Computed values

Calculations on tetragonal Mg2 Pb1 Sn2 Te5 [I4mm] (uniaxial strain ε = +1% along [110]) with DFT (PBEsol) yield a computed lowest direct band-gap energy E_dir of 0.553 eV.
With GAM, we obtain for tetragonal Mn1 Sn1 Sr1 [P4/nmm] (under 1 GPa pressure) a highest spin magnetic moment among all atomic sites of 4.127 μ_B.
Calculations on rhombohedral Ge3 Sn1 Te4 [R-3m] with HLE17 yield a hole effective mass (harmonic mean over directions) of 0.056 m0.
With DFT (PBEsol), we obtain for triclinic As3 B4 Ga1 P1 Sb1 [P1] (-1% (100) biaxial strain) a computed band-gap energy of 0.76 eV.
Calculations on rhombohedral Hg2 Se5 Zn3 [R3m] with SevenNet-0 (machine-learned potential) yield a lowest q = 0 optical phonon frequency ν_opt (minus sign if imaginary) of 17.31 1/cm.
With DFT (r2SCAN), we obtain for monoclinic Al3 Ga1 Ir2 Zr2 [Cm] (+2% (010) biaxial strain) a d_max from Ga to its first coordination shell of 3.241 Å and a strain perpendicular to the (010) plane of -2.026 %.
Calculations on HfW2VO8 [C222] (on the lattice of HfTi2VO8) with SCAN yield a N(E) within ~0.4 eV of E_F of 0.512 states/eV per atom, a spin polarization P close to the Fermi level of 3.70 % and a highest spin magnetic moment among all atomic sites of 2.283 μ_B.
Calculations on Ti4CuAl [P4/mmm] (-0.75% biaxial strain in the (110) plane) with vdW-DF3-opt1 yield a computed band-gap energy of 0.00 eV.
With EAM (force field), we obtain for trigonal Co5 Ni1 Pt4 [P3m1] (remark: without LO-TO splitting) an ω_max(Γ) of 304 1/cm.
Calculations on orthorhombic Al2 Cu1 Pd6 [Fmmm] with MACE-MPA-0 (machine-learned potential) yield an atomic volume of 14.6 Å³ per atom.
Calculations on Y4Ga5Ge [C2/m] with DFT (r2SCAN) yield an atomic volume of 21.7 Å³ per atom.
Calculations on HfRu4Ge3 [Pmmm] with DFT (PBEsol) yield a N(E) within ~0.2 eV of E_F of 0.206 states/eV per atom.